Calculated properties

- HfCo2Si2 (I4/mmm, No. 139), Bi_{Si}, doped with 25% bismuth: r2SCAN density of states within about 0.4 eV of the Fermi energy 0.502 states/eV per atom, spin polarization around the Fermi energy 4.42 %, total spin magnetic moment of the cell 2.972 μ_B, largest atomic spin magnetic moment 0.793 μ_B
- Pd2Co2Ti3As4 (Pm, No. 6), neutral v_{As} (next to 3 Co, 1 Pd and 4 Ti), 33-site supercell: r2SCAN density of states within about 0.4 eV of the Fermi energy 0.532 states/eV per atom, spin polarization around the Fermi energy -25.81 %, total spin magnetic moment of the cell 4.933 μ_B, largest atomic spin magnetic moment 1.540 μ_B
- Pt3Fe2 (Fdd2, No. 43), (100) face, thickness t = 9.2 Å: PBEsol vacuum work function 5.38 eV
- FeMgLiO3 (C2, No. 5), neutral v_{Mg}, 36-atom cell, chemical potentials of the pure elements: HSE06 (remark: doubtful: it includes the strain energy of another functional's geometry) defect formation energy 7.24 eV
- Ru5WSc4 (P4/mmm, No. 123), (110) face, thickness t = 6.6 Å: HISS (remark: doubtful: it includes the strain energy of another functional's geometry) γ_surf 2.47 J m-2
- BiTa3K3CsO12 (R-3m, No. 166): PBEsol formation energy per atom -2.31 eV/atom
- Al3Ga5Sb8 (Cm, No. 8), Si_{Al} (site 2 of 3), 1 of 6 replaced: r2SCAN theoretical largest energy gap near the Fermi level 0.338 eV, theoretical ε(lowest unoccupied) − ε(highest occupied) 0.000 eV
- Cr23C6 (Fm-3m), Pb substituting for Cr (4-fold site), 1 in 23: r2SCAN substitutional energy 2.10 eV
- K2SiH6 (Fm-3m, No. 225), neutral F_{i}, 36-site supercell: LDA (remark: doubtful: the run may have ended in a false, metastable or unconverged electronic or spin state) total spin magnetic moment of the cell 0.011 μ_B, largest atomic spin magnetic moment 0.001 μ_B
- δ′-Ti2N (I41/amd), Ta substituting for Ti, 1 in 20: HSE12s density of states within about 0.4 eV of the Fermi energy 0.348 states/eV per atom
- SrS3, (100) thin film, around 13 angstroms thick, outermost sulfur swapped out for tellurium: sX-LDA theoretical lowest direct band-gap energy E_dir 1.716 eV
- TiNi5 (Cmmm): EAM (force field) lowest ω_opt(Γ) (< 0 if imaginary) 165.2 cm-1